r²SCAN run on MoSe2, vanadium atom occupying a molybdenum lattice site in a sheet, 25% V finished: electron affinity = 5.53 eV
PBE run on SnSi2 [P-3m1], (11-20) surface, 8.3 Å film, hydrogen-capped finished: electron affinity = 3.48 eV
r2SCAN+rVV10 run on SnHf2S6 [C2/m], isolated sheet, 2 layers finished: electron affinity = 5.53 eV
PBE+D3(BJ) run on Ga2TeSe [P6_3mc], isolated sheet, 2 layers (remark: doubtful) finished: electron affinity = 4.55 eV